Compound & Symmetry & Theory & Formation energy [eV atom⁻¹] \\
\hline
La4O & Pm-3m & HSE06 & -1.13 \\